Calculated properties

α-cristobalite SiO2(101) with 4.9 single silanols per nm², C atom (in C16H41N4Nb; bonded to N and 3 C) of reacted Nb(NtBu)(NEt2)3 (turned into C16H41N4Nb (with H2 from the slab, on O)), coverage 0.61 per nm² by PBEsol ΔSCF on r²SCAN+rVV10 geometries (remark: not checked against measurements; other products may be lower) => core-level C 1s binding-energy shift (relative to C bonded to N and 3 C in gaseous Nb(NtBu)(NEt2)3) 0.71 eV
Si (elemental silicon), O–C defect pair (Oᵢ–Cᵢ), charge 0, atom: C with 3 Si at 1.76 to 1.78 Å, part of the defect by HSE06 ΔSCF on r²SCAN geometries (remark: such values missed their lab check; one k-point can split like atoms by about 0.3 eV) => C 1s XPS chemical shift vs. C on the Si site (q = 0) -2.86 eV